Calculated properties

unsupported 8-cation-layer ZrO$_2$ (011) slab cleaved from the monoclinic P21/c phase, each surface carrying 3 added NH$_3$ per 38 Å² | r2SCAN+rVV10 (remark: not checked against measurements) | average metal–OH bond length of surface μ_2-OH: 2.21 Å | Bader group charge averaged over surface OH species with 2-fold cation coordination: -0.71 e